DFT results

When HF/NH-terminated TiN(111), NH filling the next N layer (coverage 1.08 per nm², intact) is calculated with r2SCAN+rVV10 (remark: an idealized termination), the surface preparation energy (distortion to the adsorption geometry) is 0.15 eV, the adsorbate preparation energy is 0.05 eV, the adsorbate-slab interaction energy, excluding deformation energies is -0.70 eV, the nonlocal vdW term of the adsorption energy is -0.09 eV, the adsorption-induced change in zero-point energy is 0.07 eV and the maximum harmonic frequency of the adsorbate is 3241 cm^-1.
We ran r2SCAN+rVV10 on BCl3 adsorbed on bare β-Si3N4(0001) (coverage 0.67 per nm², intact) (remark: the surface is metastable, as it has a lower form; at best metastable, as a reacted form is lower in r2SCAN+rVV10) and found that its surface preparation energy (distortion to the adsorption geometry) is 0.69 eV, its adsorbate preparation energy is 1.24 eV, its adsorbate-slab interaction energy, excluding deformation energies is -3.74 eV, its nonlocal vdW term of the adsorption energy is -0.40 eV, its adsorption-induced change in zero-point energy is 0.04 eV and its maximum harmonic frequency of the adsorbate is 1009 cm^-1.
When θ-TaN(0001) with a full layer of NH in the next N sites and adsorbed HCl (coverage 1.12 per nm², intact) is calculated with r2SCAN+rVV10 (remark: an idealized termination; at best metastable, as a reacted form is lower in r2SCAN+rVV10), the surface preparation energy (distortion to the adsorption geometry) is 0.06 eV, the adsorbate preparation energy is 0.02 eV, the adsorbate-slab interaction energy, excluding deformation energies is -0.48 eV, the nonlocal vdW term of the adsorption energy is -0.14 eV, the adsorption-induced change in zero-point energy is 0.04 eV and the maximum harmonic frequency of the adsorbate is 2463 cm^-1.
We ran r2SCAN+rVV10 on NH3 adsorbed on Ge(111)-(1×1)-Cl with monolayer Cl termination of the top Ge atoms (coverage 0.80 per nm², intact) and found that its surface preparation energy (distortion to the adsorption geometry) is 0.00 eV, its adsorbate preparation energy is 0.00 eV, its adsorbate-slab interaction energy, excluding deformation energies is -0.14 eV, its nonlocal vdW term of the adsorption energy is -0.07 eV, its adsorption-induced change in zero-point energy is 0.03 eV and its maximum harmonic frequency of the adsorbate is 3589 cm^-1.
When disilazane adsorbed on bare Cu(111) (coverage 1.14 per nm², intact) is calculated with r2SCAN+rVV10, the surface preparation energy (distortion to the adsorption geometry) is 0.13 eV, the adsorbate preparation energy is 2.14 eV, the adsorbate-slab interaction energy, excluding deformation energies is -3.51 eV and the nonlocal vdW term of the adsorption energy is -0.57 eV.
We ran r2SCAN+rVV10 on Mo(CO)6 adsorbed on the clean α-MoO3(010) surface (coverage 0.77 per nm², intact) and found that its surface preparation energy (distortion to the adsorption geometry) is 0.04 eV, its adsorbate preparation energy is 0.02 eV, its adsorbate-slab interaction energy, excluding deformation energies is -0.53 eV and its nonlocal vdW term of the adsorption energy is -0.39 eV.
When BuSH adsorbed on bare RuAl(110) (coverage 1.00 per nm², intact) is calculated with r2SCAN+rVV10 (remark: at best metastable, as a reacted form is lower in r2SCAN+rVV10), the surface preparation energy (distortion to the adsorption geometry) is 0.23 eV, the adsorbate preparation energy is 0.13 eV, the adsorbate-slab interaction energy, excluding deformation energies is -2.37 eV and the nonlocal vdW term of the adsorption energy is -0.51 eV.
When 2,2,6,6-tetramethyl-3,5-heptanedione (enol) adsorbed on amorphous Al2O3 with 7.2 OH per nm² (coverage 0.45 per nm², intact) is calculated with r2SCAN+rVV10 (remark: one small patch, and a learned potential made the glass; the surface is metastable, as it has a lower form), the surface preparation energy (distortion to the adsorption geometry) is 0.77 eV, the adsorbate preparation energy is 0.42 eV, the adsorbate-slab interaction energy, excluding deformation energies is -2.67 eV and the nonlocal vdW term of the adsorption energy is -0.64 eV.